4H-SiC, missing carbon atom next to a substitutional magnesium impurity at the silicon site, 4H polytype, charge -1, spin 1/2, on the hexagonal site of C and the quasi-cubic site of Si, about Cs symmetry, nucleus: Si with 4 C at 1.88 to 1.89 Å, 3.01 Å from the atom with the most spin by HSE06 (remark: the isotropic part lacks core polarization) -> weakest principal silicon-29 hyperfine coupling -25.7 MHz, ²⁹Si hyperfine parameter A2 (principal values ordered by magnitude) -26.5 MHz, largest-magnitude principal component of A(²⁹Si) -34.1 MHz